Simulation summary

Calculations on rhombohedral LaCuF₆ [R3̄m] with BLYP (remark: doubtful) yield a formation energy per atom of -2.94 eV atom⁻¹.
With HSE06 hybrid DFT, we obtain for monoclinic SnCd₃S₄ [Pm] a formation energy per atom of -0.56 eV atom⁻¹.
Calculations on triclinic Cu₂HgSiS₂TeSe [P1] with optPBE-vdW (remark: doubtful: it includes the strain energy of another functional's geometry) yield a formation energy per atom of -0.29 eV atom⁻¹.
Calculations on monoclinic Zn₄TeSSe₂ [Cm] with r2SCAN meta-GGA yield a formation energy per atom of -0.78 eV atom⁻¹.
Experiment gives SiC (phase not stated) a formation enthalpy of -65.3 kJ/mol (298 K). With SevenNet-l3i5 (machine-learned potential), we obtain for orthorhombic SiC [Imm2] (remark: doubtful: it includes the strain energy of another functional's geometry) a formation energy per atom of 0.69 eV atom⁻¹.
With vdW-DF-cx, we obtain for CdSn3Zn2O6 [Cmm2] (remark: doubtful: it includes the strain energy of another functional's geometry) a formation energy per atom of -1.14 eV atom⁻¹.
With r2SCAN meta-GGA, we obtain for hexagonal LiTaO₂ [P6̄m2] a formation energy per atom of -1.96 eV atom⁻¹.
With r2SCAN meta-GGA, we obtain for monoclinic Sn₂GeCuSe₄ [Pm] (remark: doubtful: it includes the strain energy of another functional's geometry) a formation energy per atom of -0.28 eV atom⁻¹.
With r2SCAN meta-GGA, we obtain for monoclinic Sn₃Ge₅S₈ [Cm] (ordered Cm structure with 25% unlike-atom pairs) (remark: doubtful: it includes the strain energy of another functional's geometry) a formation energy per atom of -0.23 eV atom⁻¹.
With SevenNet-l3i5 (machine-learned potential), we obtain for Mo3Nb7 [C2/m] a formation energy per atom of -0.08 eV atom⁻¹.
Calculations on Pb2MgSn2S5 [R-3m] with mBEEF (remark: doubtful: it includes the strain energy of another functional's geometry) yield a formation energy per atom of -0.61 eV atom⁻¹.
With DFT (PBEsol), we obtain for β-Y₂Si₂O₇ [C2/m] a formation energy per atom of -3.34 eV atom⁻¹.